Calculated properties

Q: What does GGA-PBEsol give for LiNiRhSc (F-43m)?
A: The bulk modulus B is 115 GPa.

Q: What does evGW@r2SCAN give for Ba2GeO4 (I4/mmm) (with the lattice vectors of Ba2SnO4)?
A: The theoretical Eg^dir is 4.634 eV.